With GGA-PBEsol, we obtain for KNbO₃ (space group P4mm) a lowest optical phonon frequency at Γ (imaginary shown as negative) of -115.3 cm^-1 and a mean electronic dielectric constant ε∞ of 5.803. Experiment gives KNbO3 (Amm2) an electronic permittivity of 4.69.
Calculations on brookite O₂Ti (space group Pbca) (+1.5% (100) biaxial strain) with GGA-PBE yield a lowest optical phonon frequency at Γ (imaginary shown as negative) of 87.16 cm^-1.
With r²SCAN, we obtain for ε-H₂Ti (+1% (110) biaxial strain) a lowest optical phonon frequency at Γ (imaginary shown as negative) of 1071 cm^-1.
Calculations on Ce₂HfO₆ (space group Immm) with MACE-MPA-0 (machine-learned potential) yield a lowest optical phonon frequency at Γ (imaginary shown as negative) of 63.18 cm^-1.
Calculations on As₄NaScZn₄ (space group P2/m) with GGA-PBEsol yield a lowest optical phonon frequency at Γ (imaginary shown as negative) of 60.43 cm^-1.
Calculations on ReW₃ (space group Immm) with r²SCAN yield a lowest optical phonon frequency at Γ (imaginary shown as negative) of 97.24 cm^-1.
With MACE-MPA-0 (machine-learned potential), we obtain for IrRu (space group P4/mmm) (strained +1.5% in shear between [001] and [110]) a lowest optical phonon frequency at Γ (imaginary shown as negative) of 123.8 cm^-1.
With MACE-MPA-0 (machine-learned potential), we obtain for NbO₄Si (space group P2) a lowest optical phonon frequency at Γ (imaginary shown as negative) of -48.57 cm^-1.
Calculations on Ni₃SbSi₅ (space group P3m1) with SevenNet-0 (machine-learned potential) yield a lowest optical phonon frequency at Γ (imaginary shown as negative) of 38.78 cm^-1.
Calculations on cubic antiperovskite Ca₃GeO (space group Pm-3m) with PET-MAD-S 1.6 (machine-learned potential) yield a lowest optical phonon frequency at Γ (imaginary shown as negative) of 118.2 cm^-1.
With vdW-DF-cx, we obtain for ordered Mg₀.₂₅Cd₀.₂₅Zn₀.₅O (space group Amm2) a lowest optical phonon frequency at Γ (imaginary shown as negative) of 37.14 cm^-1.
With Stillinger-Weber (force field), we obtain for Hg₃S₃Se₂TeZn₃ (space group P31m) a lowest optical phonon frequency at Γ (imaginary shown as negative) of 65.27 cm^-1.
With vdW-DF-C09, we obtain for AsAuSr (space group P6₃/mmc) a lowest optical phonon frequency at Γ (imaginary shown as negative) of 41.54 cm^-1.
With GGA-PBEsol, we obtain for MgCu2-type SrAl2 (space group Fd-3m) a lowest optical phonon frequency at Γ (imaginary shown as negative) of 131.4 cm^-1.
Calculations on AlAs₂Ga₂Sb (space group P3m1) ([11-20] axis strained uniaxially by -3%) with PET-OMat-S+D3(BJ) (machine-learned potential) yield a lowest optical phonon frequency at Γ (imaginary shown as negative) of 43.30 cm^-1.
With GFN1-xTB (tight binding), we obtain for beta-ClCu ([1-100] axis strained uniaxially by +2%) a lowest optical phonon frequency at Γ (imaginary shown as negative) of 50.16 cm^-1.